DFT results

r2SCAN+rVV10 predicts that the hexagonal Cr<sub>2</sub>AlC(0001)/trigonal AgScSe<sub>2</sub>(10-10) interface has a shortest interfacial contact distance of 2.39 Å. HSE06 with spin–orbit coupling gives the junction between Sn<sub>0.0625</sub>Ge<sub>0.9375</sub> and MgS<sub>0.75</sub>Se<sub>0.125</sub>Te<sub>0.125</sub> on a (110) In<sub>0.3125</sub>Ga<sub>0.6875</sub>As substrate a valence band step from MgS0.75Se0.125Te0.125 to Sn0.0625Ge0.9375 of 2.42 eV, a calculated band gap E<sub>g</sub> of Sn0.0625Ge0.9375 of 0.181 eV and a calculated band gap E<sub>g</sub> of MgS<sub>0.75</sub>Se<sub>0.125</sub>Te<sub>0.125</sub> of 3.34 eV. r2SCAN+rVV10 predicts that the orthorhombic LaYO<sub>3</sub>(110)/hexagonal MoTe<sub>2</sub>(0001) interface has an ideal work of separation (W<sub>sep</sub>) of 0.348 J/m^2, a shortest interfacial contact distance of 3.32 Å and an interface dipole of -0.777 eV. r2SCAN+rVV10 with HSE06 band edges predicts that the PtSe<sub>2</sub>/W<sub>0.5</sub>Mo<sub>0.5</sub>S<sub>2</sub> vdW heterojunction (remark: this method failed a lab check: barrier for holes) has a valence band step from PtSe2 to W0.5Mo0.5S2 of -0.167 eV.